PtCo3Si4 [R3, rhombohedral] by vdW-DF -> near-Fermi-level density of states (DOS, window half-width ≈ 0.2 eV) 0.439 states/eV per atom
InAl5N4As2 [R3], +0.8% biaxial strain in the (0001) plane by GGA-PBEsol -> mean atomic volume 16.0 Å³/atom